First-principles data

Formula  Symmetry  System  Theory  Remark  Result
H(ads) on Ru(10-15) precovered with C5H5 at 2.4 groups/nm²  -  1.69 nm² cell  rev-vdW-DF2  the search may have missed a lower arrangement of the layer  shortest bond from adsorbate H to surface Ru 1.81 Å
transfer of one H atom from adsorbed cyclo[CH2CH2CHCHCH] to the Al-terminated (110) face of Al3Ti to leave adsorbed CpH  -  -  rev-vdW-DF2  this method missed its lab check  activation barrier from the adsorbed reactant 0.98 eV
silanol-terminated SiO2(101) in the α-cristobalite structure, αOH = 4.9 OH/nm² (single silanols only)  -  reaction O-Hf(C5H5)(NMe2)2* + H2O2 → O-Hf(C5H5)(NMe2)(OOH)* + HNMe2 (co-reactant's ligand exchange; following O-H* + HfCp(NMe2)3 → O-Hf(C5H5)(NMe2)2* + HNMe2; the grafted Hf is bonded to one O of the surface), 1.63 nm² cell  r2SCAN+rVV10  -  Bader charge of the reacting Hf atom at the transition state 2.50 e; Bader charge of the reacting N atom at the transition state -1.26 e
zinc-blende SiGe  F-43m  Co migration by the interstitial mechanism, an ordered alloy, path: the lowest for long-range travel, charge +1  HSE06  a rival form or path lies close; not checked against measurements  migration volume (positive if pressure raises the barrier) 4.3 Å³; slope of the migration barrier with tensile biaxial strain in the (001) plane (minimum over orientations) -33 meV/%; slope of the migration barrier with tensile biaxial strain in the (001) plane (maximum over orientations) -28 meV/%; slope of the migration barrier with tensile strain under uniaxial stress along [110] (minimum over orientations) -23 meV/%; slope of the migration barrier with tensile strain under uniaxial stress along [110] (maximum over orientations) -3 meV/%
bixbyite indium oxide  Ia-3, No. 206  phosphorus on the oxygen site, charge +5, P relaxed off the site, like an interstitial beside a vacancy  HSE06  rough, as an atom is too loosely held to be harmonic  on-site force constant of P (softest direction) 39.2 eV/Å²; on-site force constant of P (intermediate direction) 42.1 eV/Å²; on-site force constant of P (stiffest direction) 44.2 eV/Å²
a free-standing (001) film of 2 cation layers cut from polar orthorhombic (Pca21) ZrO2  -  polar axis c, with 2 H2O taken up on each face and 1 × (H⁺ taken off on the positive face and H⁺ added on the negative face) per 27 Å² cell  LDA on r2SCAN+rVV10 geometries  not checked against measurements  surface energy (mean of both faces, relative to the crystal and free H2O at 0 K) -0.59 J/m²; energy relative to the bulk monoclinic (P21/c) phase and free H2O at 0 K -449.6 meV per cation; energy of the crystal that it was cut from relative to the bulk monoclinic (P21/c) phase 40.1 meV per cation
neutral Si–Sn bond hydrolysis in SiF3–SnH3 (SiGeSn cluster model) in water  -  3 further explicit waters, in pure water, associative path  LC-ωPBE-D3(BJ)/SMD//B3LYP-D4  this method missed its lab check  Gibbs energy of the reactant complex relative to the separated reactants (25 °C) 24.6 kJ/mol; Gibbs energy of the first transition state relative to the separated reactants (Si-O forms, 25 °C) 29.4 kJ/mol; Gibbs energy of the first intermediate relative to the separated reactants (adduct, 25 °C) 17.9 kJ/mol; Gibbs energy of the second intermediate relative to the separated reactants (adduct, 25 °C) 15.7 kJ/mol; Gibbs energy of the third transition state relative to the separated reactants (Si-Sn breaks, 25 °C) 71.3 kJ/mol; Gibbs energy of the third intermediate relative to the separated reactants (with the bond broken and a new group on the center, 25 °C) 54.4 kJ/mol
Y_Hf at the head-to-tail 90° (011) DW in o-HfO2 (Pca21)  -  a twin that exchanges b and c, by the operation (a,c,b), charge -1, defect at (0.5, 0.5, 0) of the non-polar parent's cell, one defect per 74 Å² of wall  r2SCAN+rVV10  -  shortest bond of Y (at its best place at the wall) 2.16 Å; Bader charge of Y (at its best place at the wall) 2.25 e; shortest bond of Y (in its preferred domain) 2.15 Å; Bader charge of Y (in its preferred domain) 2.25 e
SiGe (F-43m) with Ga on 3.12% of the Si sites (7.3×10²⁰ cm⁻³)  -  ordered alloy, periodic array of neutral dopants, at the undoped r2SCAN lattice, no spin-orbit coupling  r2SCAN  the same calculation in HSE06 missed its lab check  optical effective mass (undoped host with as many holes in rigid bands) 0.317 m_e; unscreened plasma energy (undoped host with as many holes in rigid bands) 1.78 eV
β-Ga2O3  C2/m  Si on Ga's site, in its lowest form at each charge  HSE06  not checked against measurements  lowest principal value of the elastic dipole (positive if it expands the crystal) (charge +1, Fermi level at the valence band top) -6.8 eV; middle principal value of the elastic dipole (positive if it expands the crystal) (charge +1, Fermi level at the valence band top) -5.6 eV; highest principal value of the elastic dipole (positive if it expands the crystal) (charge +1, Fermi level at the valence band top) -3.6 eV
zinc-blende gallium arsenide  F-43m, No. 216  oxygen on the arsenic site, charge 0, spin 1/2, about C3v symmetry, nucleus: As with 4 Ga at 2.45 to 2.46 Å, 10.08 Å from the atom with the most spin, mean of 3 alike  r2SCAN on HSE06 geometries  this charge is never the stable one  net spin on the atom (in its Voronoi cell) 0.003 electrons
Be atom inserted into amorphous SiO2  -  charge +1, Fermi level at mid-gap, mean over cells' lowest sites  r2SCAN  not checked against measurements; a learned potential made the glass; charge or spin leaves the guest in some cells  solution energy (against bulk Be) 1.28 eV; solution energy (against a free Be atom) -2.52 eV
reaction Mo(N(CH3)2)4(g) + 4 SiH2I2(g) → MoSi2(s) + 2 SiI4(g) + 4 CH3NCH2(g) + 6 H2(g)  -  -  optB88-vdW//rev-vdW-DF2  this method missed its lab check, putting depositions too far uphill  electronic reaction energy 1.98 eV; reaction free energy with each gas at 1 bar (200 °C) -2.87 eV; reaction free energy with each gas at 1 bar (300 °C) -3.71 eV; reaction free energy with each gas at 1 bar (400 °C) -4.57 eV
4H-silicon carbide  -  carbon-on-silicon antisite defect adjacent to phosphorus on the silicon site, 4H polytype, charge +1, C1 symmetry, atom: the defect's P, with 4 C as neighbours  r2SCAN  -  on-site force constant (stiffest axis, with all other atoms held) 30.7 eV/Å²; on-site force constant (middle axis, with all other atoms held) 29.8 eV/Å²; on-site force constant (softest axis, with all other atoms held) 26.4 eV/Å²
perovskite-type SrSnO3  -  (111) film at 0% biaxial strain, space group Pnma, pseudocubic axes a ≤ b ≤ c, single domain at 0 K and fixed strain  PBEsol  not checked against measurements  permittivity between fields of ±1 MV/cm (normal to the film) 17.8; polarization induced by 1 MV/cm (normal to the film) 1.48 μC/cm²; energy density stored at 1 MV/cm (normal to the film) 0.74 J/cm³
SiMeCl3 adsorbed on a free monolayer of MoS2  -  coverage 0.72 per nm², intact  r2SCAN+rVV10  -  deformation energy of the surface 0.00 eV; deformation energy of the adsorbate 0.00 eV; interaction energy of the deformed adsorbate and surface -0.37 eV; nonlocal dispersion term of the adsorption energy -0.29 eV